DFT results

## GaAlTe2 (Cm)
r2SCAN+rVV10 results
shear modulus: 14 GPa
Young's modulus: 34 GPa

## silicon ditelluride (I2_13, #199)
r2SCAN+rVV10 results
net magnetic moment: 0.00 μB/atom